First-principles data

hydroxylated m-HfO2(001) slab with 7.6 bridge-bonded OH per nm² of surface, surface O atom (bonded to 2 Hf; accepting an H bond from O; 0.7 Å below the adsorbate-free surface's top heavy atom) beside reacted HBr (split into Br (on Hf) and H (on O)), coverage 0.95 per nm² by r²SCAN on r²SCAN+rVV10 geometries (remark: other products may be lower) => ground-state q_Bader(O) -1.28 e, q_Bader(O) with the core hole (hole charge included) -0.77 e
α-aluminum oxide (R-3c, rhombohedral), O_i–Hf_Al complex, charge +1, atom: O with 1 O at 1.43 Å and 3 Al at 1.87 to 1.99 Å, bonded to the defect's own O by r²SCAN => O Bader charge q (ground state) -0.94 e, defect-induced change in the Bader charge on oxygen 0.73 e
amorphous SiO2 bearing 2.1 trimethylsiloxy (OSiMe3) groups and 2.1 OH per nm², O atom (in O2; bonded to O, and to C of the surface) of reacted O2 (turned into CH3O2 (with CH3 from the slab, on Si)), coverage 0.69 per nm² by r²SCAN on r²SCAN+rVV10 geometries (remark: one small patch, and a learned potential made the glass; the surface is metastable, as it has a lower form; other products may be lower; less sure, as electrons probably drifted into a level that the hole pulls down) => q_Bader(O) with the core hole (hole charge included) -0.35 e, gain in QTAIM electron population of the adsorbate due to the core hole (exaggerates the charge transfer) 0.45